Computed values

crystal & space group & system & functional & remark & result \\
\hline
Os$_2$IrTe$_6$ & Pbca & - & r2SCAN & - & magnetization M 0.00 μB per atom \\
GaInSrAs$_2$ & P6$_3$mc & - & r2SCAN & - & magnetization M 0.00 μB per atom \\
Mn$_4$Li$_3$As$_4$ & P$\bar{4}$2m & double counting: fixed, bands: r2scan, kelvin: 600, wavelength: 5000 & r²SCAN+DMFT at 600 K with no U on the anions and a fixed double counting & - & PM-phase bandgap E$_g$ in the DMFT calculation of optical spectra 0.0 eV; DMFT-calculated reflectivity R at λ = 5000 nm 62 %; α(5000 nm) from DMFT 11.3 per μm; ∫σ$_{DMFT}$(ω)dω/∫σ$_{band}$(ω)dω for ħω below 0.5 eV 39 %; solar absorptance α$_s$ of a planar surface (DMFT) 62 %; T$_{vis}$ of a 10 nm metal film from DMFT 46 % \\
SrBa$_2$Te$_3$ & Immm & - & evGW0 & - & computed E$_{gap}$ 3.30 eV \\
Ir2Pt3P10 & Pc & (100) surface & r2SCAN & may be polar & specific surface energy 1.46 J m⁻² \\
Ti$_2$Mg$_4$O$_3$N$_3$ & P$\bar{3}$m1 & - & r²SCAN, from the optical spectrum & - & Drude plasma frequency 2.71 eV \\
Ga$_5$InN$_4$ & P3m1 & start: r²SCAN & G₀W₀@r²SCAN & - & G0W0 quasiparticle lifetime of electrons 2 eV above the Fermi level 7.2 fs; electron λ$_{inel}$ (2 eV, G₀W₀) 6.0 nm; G0W0 hole lifetime at 2 eV 9.2 fs; hole λ$_{inel}$ (2 eV, G₀W₀) 5.7 nm; electron λ$_{inel}$ (5 eV, G₀W₀) 1.8 nm \\
PtLi$_2$H$_2$ & I4/mmm & - & r2SCAN & - & average volume per atom 9.8 Å^3/atom \\
NbTaCa$_2$O$_4$F$_2$ & Pbcm & - & r2SCAN & - & incompressibility 136 GPa \\
K2AuP & Cmcm & temperature: 600, bands: hse06, carriers: electrons, doping: 19 & strained cells' stresses (r²SCAN) & - & longitudinal elastic modulus (AMSET input) 40 GPa \\
SrNiH3 & P63/mmc & - & r2SCAN & - & ΔE$_f$ -0.42 eV per atom \\
Cu5NiGa2S8 & P-42m & - & r2SCAN & - & modulus of rigidity (G) 32 GPa; elastic modulus 85 GPa \\